Simulation summary

RbNaHI in P4mm, +2% uniaxial strain along [001], other dimensions held
functional: DFT (PBEsol)
computed band gap: 3.2 eV

Cs$_{2}$Pb$_{2}$Cl$_{5}$Br in #65
functional: DFT-LDA
hole mass (harmonic mean over directions): 0.193 m_e